Simulation summary

When Sr2CaPd4Sb3 (P-4m2) is calculated with DFT (r2SCAN), the resistivity × MFP, worst axis is 36.6 ×10⁻¹⁶ Ω m².
We ran DFT (r2SCAN) on tetragonal Ba2Ag3Al4Ge (P-4m2, tetragonal) and found that its resistivity × MFP, worst axis is 39.2 ×10⁻¹⁶ Ω m².
When hexagonal YCu2 (P6/mmm, hexagonal) is calculated with DFT (r2SCAN), the resistivity × MFP, worst axis is 14.8 ×10⁻¹⁶ Ω m².
We ran DFT (r2SCAN) on tetragonal Sc2NiGa5 (I4/mmm, tetragonal) and found that its resistivity × MFP, worst axis is 25.7 ×10⁻¹⁶ Ω m².
When LaRh3Ga2 (P6/mmm) is calculated with DFT (r2SCAN), the resistivity × MFP, worst axis is 24.7 ×10⁻¹⁶ Ω m².
When orthorhombic Ta2FeCo (Amm2, orthorhombic) is calculated with DFT (r2SCAN), the resistivity × MFP, worst axis is 21.6 ×10⁻¹⁶ Ω m² and the degree of spin polarization of the current is -14 %.
We ran DFT (r2SCAN) on tetragonal MgCuGe (P4/nmm, tetragonal) and found that its resistivity × MFP, worst axis is 18.8 ×10⁻¹⁶ Ω m².
We ran DFT (r2SCAN) on tetragonal La2Cu4InGe3 (P-4m2, tetragonal) and found that its resistivity × MFP, worst axis is 26.6 ×10⁻¹⁶ Ω m².
We ran DFT (r2SCAN) on tetragonal MgWRh2 (P4/mmm, tetragonal) and found that its resistivity × MFP, worst axis is 8.27 ×10⁻¹⁶ Ω m².
When BaAu4Al8Si (P4mm) is calculated with DFT (r2SCAN), the resistivity × MFP, worst axis is 84.0 ×10⁻¹⁶ Ω m².
We ran DFT (r2SCAN) on monoclinic In5Ga4Bi2 (C2/m, monoclinic) and found that its resistivity × MFP, worst axis is 24.0 ×10⁻¹⁶ Ω m².
We ran DFT (r2SCAN) on monoclinic Mg8Au2In (C2/m, monoclinic) and found that its resistivity × MFP, worst axis is 18.6 ×10⁻¹⁶ Ω m².